DFT results

When an In atom (bonded to 6 O; 3.51 Å from the defect) at interstitial H (charge +1; as a hydroxyl; nearest metals Ga at 2.3 Å, Zn at 2.6 Å, Zn at 2.8 Å, Ga at 3.3 Å and In at 3.5 Å) in low-density a-InGaZnO4 model with ρ = 5.24 g·cm⁻³ is calculated with r2SCAN (remark: not checked against measurements; a learned potential made the glass; without the cell's charged background, about 0.2 eV higher per unit of positive charge; with the core hole its sign may differ), the initial-state ΔBE(In 1s) vs. the In mean in the defect-free film is 0.06 eV and the In 1s binding energy shift in the initial-state approximation, relative to the same atom without the defect is 0.28 eV. We ran r2SCAN with HSE06 band edges on substitutional Sb on the Zr site (SbZr) in zircon (ZrSiO4) (dopant-favourable growth limit, (Δμ_Sb, Δμ_Zr) = (-2.29, -9.29) eV with respect to the elements) (remark: not checked against measurements) and found that its formation energy (charge +1, Fermi level at VBM) is -1.28 eV, its formation energy (charge -1, Fermi level at VBM) is 5.11 eV and its formation energy ΔEf with the Fermi level at the center of the bandgap is 1.89 eV. When the dissociation of adsorbed Ta(CH3O)2N into adsorbed Ta(CH3O)2 and adsorbed N on the N-terminated (10-11) surface of ε-TaN is calculated with r2SCAN+rVV10//rev-vdW-DF2 (remark: this method puts whole depositions too far uphill), the reaction energy with each species adsorbed separately is 1.18 eV. When an O atom (bonded to H and O, and to Mo of the surface; donating an H bond to O) of intact adsorbed H2O2 on Mo(110)-(2×1) with 0.5 ML of O in threefold hollow sites (coverage 0.89 × 10¹⁴ cm⁻²) is calculated with r2SCAN on r2SCAN+rVV10 geometries (remark: at best metastable, as a reacted form is lower), the Bader charge on O in the ground state is -0.67 e, the net Bader charge of the core-ionized oxygen atom, core-hole charge included is -0.60 e and the adsorbate Bader electron gain in the core-hole state (overstates charge transfer) is 0.90. When the gas-phase reaction WOCl → WO + Cl is calculated with rev-vdW-DF2//PBE0-D3(BJ) (remark: spin-orbit coupling is treated only roughly; a ground state's spin is unsure), the ΔHr(T = 298 K) is 437.5 kJ mol⁻¹. When the gas-phase dissociative electron attachment e⁻ + IrCp(CO)(PF3) → IrCp(CO)⁻ + PF3 is calculated with PBE0-D3(BJ)//ωB97X-D3(BJ) (remark: not checked against measurements), the 0 K thermochemical threshold energy is 1.47 eV. When the gas-phase reaction BH2(OMe) → BH2 + OMe is calculated with a collision-limit estimate on PBE0-D3(BJ) (remark: not checked against measurements), the upper limit of log10 k∞ (k∞ in s⁻¹) at 200 °C is -44.0, the upper limit of log10 k∞ (k∞ in s⁻¹) at 300 °C is -33.1 and the upper limit of log10 k∞ (k∞ in s⁻¹) at 400 °C is -25.4. When the gas-phase ligand exchange MoOCl4 + SiH2Cl2 → MoH(O)Cl3 + SiHCl3 is calculated with PW6B95-D3(BJ)//ωB97X-D3(BJ) (remark: not checked against measurements), the ΔH‡(298 K) relative to separated reactants on the singlet surface is 59.1 kJ mol⁻¹.